DFT results

Within HSE06 on r2SCAN geometries, an O atom (neighbours Ga at 1.82 Å (which has 3 O), Zn at 1.91 Å (4 O), Zn at 1.91 Å (4 O); 3.28 Å from the defect) at an O vacancy (charge +1; the missing O was bonded to 1 Ga and 2 Zn; nearest metals Ga at 1.8 Å, Zn at 1.9 Å, Zn at 2.2 Å, Zn at 3.2 Å and Zn at 3.5 Å) in InGaZnO4 in a low-density amorphous state at 5.53 g/cm³ (remark: not checked against measurements; a learned potential made the glass; this form is never the stable one in HSE06) is found to have a ¹⁷O Fermi contact term of -75.0 MHz, a ¹⁷O HFC tensor principal value of least magnitude of -62.0 MHz, a principal ¹⁷O hyperfine coupling constant of intermediate magnitude of -63.0 MHz and a ¹⁷O hyperfine tensor eigenvalue of greatest magnitude of -100 MHz.
An O atom (neighbours Ga at 1.92 Å (which has 4 O), In at 2.23 Å (4 O), In at 2.23 Å (6 O); 3.18 Å from the defect) at an O vacancy holding one H (charge 0; as H on metal; the missing O was bonded to 1 In and 2 Ga; nearest metals In at 1.5 Å, Ga at 1.8 Å, Zn at 2.3 Å, Ga at 2.8 Å and Zn at 3.7 Å) in amorphous In-Ga-Zn oxide (In:Ga:Zn = 1:2:1) was studied in HSE06 on r2SCAN geometries (remark: not checked against measurements; a learned potential made the glass; this form is never the stable one in HSE06), where its ¹⁷O Fermi contact term equals -35.9 MHz, its ¹⁷O HFC tensor principal value of least magnitude equals -19.0 MHz, its principal ¹⁷O hyperfine coupling constant of intermediate magnitude equals -19.2 MHz and its ¹⁷O hyperfine tensor eigenvalue of greatest magnitude equals -69.4 MHz.
Within LAK on r2SCAN geometries, an O atom (neighbours Ga at 1.86 Å (which has 3 O), Ga at 1.88 Å (4 O), Ga at 1.90 Å (5 O); 2.98 Å from the defect) at an O vacancy (charge +1; the missing O was bonded to 4 Ga; nearest metals Ga at 1.8 Å, Ga at 2.2 Å, Ga at 2.2 Å, Ga at 2.3 Å and Ga at 3.4 Å) in amorphous Ga2O3 (remark: not checked against measurements; a learned potential made the glass; this form is never the stable one in HSE06) is found to have a ¹⁷O Fermi contact term of -40.6 MHz, a ¹⁷O HFC tensor principal value of least magnitude of -29.5 MHz, a principal ¹⁷O hyperfine coupling constant of intermediate magnitude of -29.7 MHz and a ¹⁷O hyperfine tensor eigenvalue of greatest magnitude of -62.5 MHz.
Within r2SCAN, an O atom (neighbours Zn at 1.96 Å (which has 4 O), In at 2.11 Å (6 O), Zn at 2.13 Å (5 O), In at 2.14 Å (4 O); 3.0 Å from the defect) at an O vacancy (charge +1; the missing O was bonded to 3 In and 1 Zn; nearest metals Zn at 1.8 Å, In at 2.3 Å, In at 2.5 Å, In at 2.8 Å and In at 2.9 Å) in amorphous oxide with a metal composition of In:Ga:Zn = 5:1:6 (remark: not checked against measurements; a learned potential made the glass; it may ionize in a larger cell; this form is never the stable one in HSE06) is found to have a ¹⁷O Fermi contact term of -58.2 MHz, a ¹⁷O HFC tensor principal value of least magnitude of -44.7 MHz, a principal ¹⁷O hyperfine coupling constant of intermediate magnitude of -44.9 MHz and a ¹⁷O hyperfine tensor eigenvalue of greatest magnitude of -84.9 MHz.
An O atom (neighbours Ga at 1.89 Å (which has 4 O), Ga at 1.91 Å (4 O), In at 2.17 Å (5 O); 3.03 Å from the defect) at an O vacancy (charge +1; the missing O was bonded to 3 In; nearest metals In at 1.8 Å, In at 2.1 Å, In at 2.3 Å, In at 3.1 Å and Ga at 3.3 Å) in amorphous oxide with a metal composition of In:Ga:Zn = 2:1:1 was studied in LAK on r2SCAN geometries (remark: not checked against measurements; a learned potential made the glass; it may ionize in a larger cell; this form is never the stable one in HSE06), where its ¹⁷O Fermi contact term equals -100 MHz, its ¹⁷O HFC tensor principal value of least magnitude equals -91.0 MHz, its principal ¹⁷O hyperfine coupling constant of intermediate magnitude equals -91.0 MHz and its ¹⁷O hyperfine tensor eigenvalue of greatest magnitude equals -119 MHz.
An O atom (neighbours Ga at 1.84 Å (which has 4 O), Ga at 1.88 Å (3 O), Ga at 1.93 Å (5 O); 2.98 Å from the defect) at an O vacancy (charge +1; the missing O was bonded to 3 Ga; nearest metals Ga at 1.7 Å, Ga at 1.8 Å, Ga at 2.3 Å, Ga at 3.4 Å and Ga at 3.4 Å) in Ga-Zn-O in the amorphous phase (Ga:Zn at. ratio 5:1) was studied in LAK on r2SCAN geometries (remark: not checked against measurements; a learned potential made the glass; this form is never the stable one in HSE06), where its ¹⁷O Fermi contact term equals -69.2 MHz, its ¹⁷O HFC tensor principal value of least magnitude equals -58.1 MHz, its principal ¹⁷O hyperfine coupling constant of intermediate magnitude equals -58.3 MHz and its ¹⁷O hyperfine tensor eigenvalue of greatest magnitude equals -91.2 MHz.
Within r2SCAN, an O atom (neighbours Ga at 1.83 Å (which has 5 O), Zn at 1.94 Å (4 O), Zn at 2.04 Å (5 O); 2.35 Å from the defect) at an O vacancy holding two H (charge +1; as two H on metals; the missing O was bonded to 3 Ga and 1 Zn; nearest metals Ga at 1.8 Å, Ga at 2.0 Å, Ga at 2.4 Å, Zn at 2.5 Å and Ga at 3.5 Å) in amorphous oxide with a metal composition of In:Ga:Zn = 1:4:1 (remark: a learned potential made the glass; the structure isn't a minimum in HSE06; this form is never the stable one in HSE06) is found to have a ¹⁷O Fermi contact term of -28.4 MHz, a ¹⁷O HFC tensor principal value of least magnitude of -15.8 MHz, a principal ¹⁷O hyperfine coupling constant of intermediate magnitude of -16.0 MHz and a ¹⁷O hyperfine tensor eigenvalue of greatest magnitude of -53.3 MHz.
Within HSE06 on r2SCAN geometries, an O atom (neighbours Ga at 1.85 Å (which has 4 O), Ga at 2.16 Å (5 O), In at 2.18 Å (4 O), Ga at 2.33 Å (6 O); 2.43 Å from the defect) at an O vacancy holding one H (charge 0; as H on metal; the missing O was bonded to 3 Ga; nearest metals Ga at 1.8 Å, Ga at 2.1 Å, Ga at 2.3 Å, Ga at 3.2 Å and Ga at 3.3 Å) in In-Ga-O in the amorphous phase (In:Ga at. ratio 1:5) (remark: not checked against measurements; a learned potential made the glass; it may ionize in a larger cell; this form is never the stable one in HSE06) is found to have a ¹⁷O Fermi contact term of -71.0 MHz, a ¹⁷O HFC tensor principal value of least magnitude of -57.0 MHz, a principal ¹⁷O hyperfine coupling constant of intermediate magnitude of -57.0 MHz and a ¹⁷O hyperfine tensor eigenvalue of greatest magnitude of -100 MHz.
Within LAK on r2SCAN geometries, an O atom (neighbours Ga at 1.89 Å (which has 5 O), Ga at 1.92 Å (3 O), Zn at 1.96 Å (4 O), Zn at 2.25 Å (5 O); 3.26 Å from the defect) at an O vacancy holding one H (charge 0; as H on metal; the missing O was bonded to 2 Ga and 1 Zn; nearest metals Ga at 1.7 Å, Ga at 1.8 Å, Zn at 2.0 Å, Ga at 3.5 Å and Zn at 3.6 Å) in amorphous oxide with a metal composition of In:Ga:Zn = 1:3:2 (remark: not checked against measurements; a learned potential made the glass; this form is never the stable one in HSE06) is found to have a ¹⁷O Fermi contact term of -40.4 MHz, a ¹⁷O HFC tensor principal value of least magnitude of -31.1 MHz, a principal ¹⁷O hyperfine coupling constant of intermediate magnitude of -31.2 MHz and a ¹⁷O hyperfine tensor eigenvalue of greatest magnitude of -58.9 MHz.
Within r2SCAN, an O atom (neighbours Zn at 2.08 Å (which has 4 O), In at 2.12 Å (5 O), In at 2.16 Å (4 O), In at 2.19 Å (6 O); 2.91 Å from the defect) at an O vacancy (charge +1; the missing O was bonded to 3 In and 1 Ga; nearest metals Ga at 1.7 Å, In at 2.2 Å, In at 2.5 Å, In at 2.9 Å and In at 3.4 Å) in amorphous oxide with a metal composition of In:Ga:Zn = 3:1:1 (remark: not checked against measurements; a learned potential made the glass; this form is never the stable one in HSE06) is found to have a ¹⁷O Fermi contact term of -41.0 MHz, a ¹⁷O HFC tensor principal value of least magnitude of -30.3 MHz, a principal ¹⁷O hyperfine coupling constant of intermediate magnitude of -30.5 MHz and a ¹⁷O hyperfine tensor eigenvalue of greatest magnitude of -62.2 MHz.
Within LAK on r2SCAN geometries, an O atom (neighbours Ga at 1.80 Å (which has 4 O), Ga at 1.86 Å (3 O), Zn at 2.03 Å (5 O); 3.07 Å from the defect) at an O vacancy (charge +1; the missing O was bonded to 2 Ga and 1 Zn; nearest metals Ga at 1.7 Å, Ga at 2.9 Å, Zn at 3.0 Å, Ga at 3.0 Å and Ga at 3.7 Å) in Ga-Zn-O in the amorphous phase (Ga:Zn at. ratio 1:1) (remark: not checked against measurements; a learned potential made the glass; this form is never the stable one in HSE06) is found to have a ¹⁷O Fermi contact term of -53.6 MHz, a ¹⁷O HFC tensor principal value of least magnitude of -44.2 MHz, a principal ¹⁷O hyperfine coupling constant of intermediate magnitude of -44.4 MHz and a ¹⁷O hyperfine tensor eigenvalue of greatest magnitude of -72.3 MHz.
An O atom (neighbours Ga at 1.84 Å (which has 4 O), Zn at 2.04 Å (5 O), In at 2.15 Å (6 O), In at 2.39 Å (5 O); 2.96 Å from the defect) at an O vacancy (charge +1; the missing O was bonded to 3 In; nearest metals In at 2.0 Å, In at 2.0 Å, In at 2.2 Å, Ga at 3.5 Å and Zn at 3.7 Å) in amorphous oxide with a metal composition of In:Ga:Zn = 3:1:2 was studied in r2SCAN (remark: not checked against measurements; a learned potential made the glass; this form is never the stable one in HSE06), where its ¹⁷O Fermi contact term equals -39.7 MHz, its ¹⁷O HFC tensor principal value of least magnitude equals -31.7 MHz, its principal ¹⁷O hyperfine coupling constant of intermediate magnitude equals -31.8 MHz and its ¹⁷O hyperfine tensor eigenvalue of greatest magnitude equals -55.5 MHz.
Within HSE06 on r2SCAN geometries, an O atom (neighbours Zn at 1.95 Å (which has 4 O), Zn at 2.00 Å (4 O), Zn at 2.02 Å (4 O), Zn at 2.11 Å (3 O); 2.23 Å from the defect) at an O vacancy (charge +1; the missing O was bonded to 4 Zn; nearest metals Zn at 1.8 Å, Zn at 2.1 Å, Zn at 2.3 Å, Zn at 2.5 Å and Zn at 3.4 Å) in Ga-Zn-O in the amorphous phase (Ga:Zn at. ratio 1:5) (remark: not checked against measurements; a learned potential made the glass; this form is never the stable one in HSE06) is found to have a ¹⁷O Fermi contact term of -68.2 MHz, a ¹⁷O HFC tensor principal value of least magnitude of -60.8 MHz, a principal ¹⁷O hyperfine coupling constant of intermediate magnitude of -61.0 MHz and a ¹⁷O hyperfine tensor eigenvalue of greatest magnitude of -82.9 MHz.
Within LAK on r2SCAN geometries, an O atom (neighbours Zn at 1.91 Å (which has 3 O), Zn at 1.93 Å (4 O), Zn at 1.98 Å (4 O), Zn at 2.02 Å (4 O); 3.24 Å from the defect) at an O vacancy (charge +1; the missing O was bonded to 4 Zn; nearest metals Zn at 1.8 Å, Zn at 2.0 Å, Zn at 2.1 Å, Ga at 2.9 Å and Zn at 3.0 Å) in amorphous Ga-Zn oxide (Ga:Zn = 1:2) (remark: not checked against measurements; a learned potential made the glass; this form is never the stable one in HSE06) is found to have a ¹⁷O Fermi contact term of -22.6 MHz, a ¹⁷O HFC tensor principal value of least magnitude of -14.7 MHz, a principal ¹⁷O hyperfine coupling constant of intermediate magnitude of -14.9 MHz and a ¹⁷O hyperfine tensor eigenvalue of greatest magnitude of -38.3 MHz.
An O atom (neighbours In at 2.05 Å (which has 5 O), In at 2.07 Å (5 O), In at 2.23 Å (6 O); 2.62 Å from the defect) at an O vacancy (charge +1; the missing O was bonded to 3 In and 1 Zn; nearest metals Zn at 1.9 Å, In at 2.1 Å, In at 2.6 Å, In at 2.6 Å and In at 3.2 Å) in amorphous In-Ga-Zn oxide (In:Ga:Zn = 2:1:3) was studied in LAK on r2SCAN geometries (remark: not checked against measurements; a learned potential made the glass; it may ionize in a larger cell; this form is never the stable one in HSE06), where its ¹⁷O Fermi contact term equals -25.8 MHz, its ¹⁷O HFC tensor principal value of least magnitude equals -13.3 MHz, its principal ¹⁷O hyperfine coupling constant of intermediate magnitude equals -13.7 MHz and its ¹⁷O hyperfine tensor eigenvalue of greatest magnitude equals -50.3 MHz.
An O atom (neighbours Zn at 2.03 Å (which has 5 O), In at 2.15 Å (6 O), Zn at 2.17 Å (5 O), In at 2.20 Å (5 O); 2.46 Å from the defect) at interstitial H (charge 0; as H on metal; nearest metals Zn at 2.2 Å, In at 2.5 Å, In at 2.6 Å, In at 2.9 Å and Zn at 3.0 Å) in amorphous In-Zn oxide (In:Zn = 1:2) was studied in r2SCAN (remark: a learned potential made the glass; the structure isn't a minimum in HSE06; this form is never the stable one in HSE06), where its ¹⁷O Fermi contact term equals -14.3 MHz, its ¹⁷O HFC tensor principal value of least magnitude equals -0.3 MHz, its principal ¹⁷O hyperfine coupling constant of intermediate magnitude equals -0.5 MHz and its ¹⁷O hyperfine tensor eigenvalue of greatest magnitude equals -42.1 MHz.
An O atom (neighbours Ga at 1.83 Å (which has 4 O), Ga at 1.84 Å (3 O), Zn at 1.95 Å (4 O); 2.42 Å from the defect) at an O vacancy (charge +1; the missing O was bonded to 2 In and 1 Ga; nearest metals Ga at 1.8 Å, In at 2.5 Å, In at 2.5 Å, Zn at 2.9 Å and Ga at 3.0 Å) in amorphous oxide with a metal composition of In:Ga:Zn = 2:3:1 was studied in LAK on r2SCAN geometries (remark: not checked against measurements; a learned potential made the glass; it may ionize in a larger cell; this form is never the stable one in HSE06), where its ¹⁷O Fermi contact term equals -108 MHz, its ¹⁷O HFC tensor principal value of least magnitude equals -99.0 MHz, its principal ¹⁷O hyperfine coupling constant of intermediate magnitude equals -99.0 MHz and its ¹⁷O hyperfine tensor eigenvalue of greatest magnitude equals -127 MHz.
Within LAK on r2SCAN geometries, an O atom (neighbours Ga at 1.82 Å (which has 3 O), Zn at 1.88 Å (3 O), Zn at 1.90 Å (4 O); 2.79 Å from the defect) at an O vacancy (charge +1; the missing O was bonded to 2 Ga and 1 Zn; nearest metals Ga at 1.7 Å, Ga at 1.7 Å, Zn at 2.0 Å, Zn at 3.1 Å and Zn at 3.5 Å) in amorphous oxide with a metal composition of In:Ga:Zn = 1:3:6 (remark: not checked against measurements; a learned potential made the glass; this form is never the stable one in HSE06) is found to have a ¹⁷O Fermi contact term of -68.5 MHz, a ¹⁷O HFC tensor principal value of least magnitude of -58.2 MHz, a principal ¹⁷O hyperfine coupling constant of intermediate magnitude of -58.5 MHz and a ¹⁷O hyperfine tensor eigenvalue of greatest magnitude of -88.7 MHz.
Within HSE06 on r2SCAN geometries, an O atom (neighbours Zn at 1.95 Å (which has 4 O), Zn at 2.02 Å (5 O), Zn at 2.11 Å (3 O), In at 2.36 Å (6 O); 3.53 Å from the defect) at an O vacancy holding one H (charge 0; as H on metal; the missing O was bonded to 1 Ga and 2 Zn; nearest metals Ga at 1.8 Å, Zn at 2.1 Å, Zn at 2.7 Å, Zn at 2.8 Å and Zn at 3.7 Å) in amorphous oxide with a metal composition of In:Ga:Zn = 1:1:2 (remark: not checked against measurements; a learned potential made the glass; it may ionize in a larger cell; this form is never the stable one in HSE06) is found to have a ¹⁷O Fermi contact term of -109 MHz, a ¹⁷O HFC tensor principal value of least magnitude of -98.0 MHz, a principal ¹⁷O hyperfine coupling constant of intermediate magnitude of -99.0 MHz and a ¹⁷O hyperfine tensor eigenvalue of greatest magnitude of -130 MHz.
Within r2SCAN, an O atom (neighbours Ga at 1.85 Å (which has 4 O), Zn at 1.97 Å (4 O), Zn at 2.05 Å (4 O), Zn at 2.24 Å (4 O); H at 1.86 Å; 1.87 Å from the defect) at interstitial H (charge 0; as H on metal; nearest metals Zn at 1.8 Å, Zn at 2.3 Å, Zn at 2.3 Å, Ga at 2.3 Å and Ga at 2.5 Å) in amorphous oxide with a metal composition of In:Ga:Zn = 4:1:1 (remark: a learned potential made the glass; the structure isn't a minimum in HSE06; this form is never the stable one in HSE06) is found to have a ¹⁷O Fermi contact term of -74.0 MHz, a ¹⁷O HFC tensor principal value of least magnitude of -42.0 MHz, a principal ¹⁷O hyperfine coupling constant of intermediate magnitude of -42.0 MHz and a ¹⁷O hyperfine tensor eigenvalue of greatest magnitude of -139 MHz.
Within HSE06 on r2SCAN geometries, an O atom (neighbours Zn at 1.96 Å (which has 3 O), In at 2.16 Å (6 O), In at 2.16 Å (5 O), In at 2.31 Å (6 O); 3.15 Å from the defect) at an O vacancy (charge +1; the missing O was bonded to 1 In and 3 Zn; nearest metals Zn at 1.5 Å, Zn at 2.1 Å, In at 2.5 Å, Zn at 3.5 Å and Ga at 3.6 Å) in amorphous In-Ga-Zn oxide (In:Ga:Zn = 2:1:2) (remark: not checked against measurements; a learned potential made the glass; it may ionize in a larger cell; this form is never the stable one in HSE06) is found to have a ¹⁷O Fermi contact term of -31.2 MHz, a ¹⁷O HFC tensor principal value of least magnitude of -25.6 MHz, a principal ¹⁷O hyperfine coupling constant of intermediate magnitude of -26.0 MHz and a ¹⁷O hyperfine tensor eigenvalue of greatest magnitude of -42.1 MHz.